Simulation summary

1. BaIn2Al2(010) surface (Imm2), thickness t = 4.7 Å: PBEsol density of states within about 0.2 eV of the Fermi level 0.831 states/eV per atom
2. Ti2SiGe (Pmmm): PET-OMat-S (machine-learned potential) volume 15.5 Å³ per atom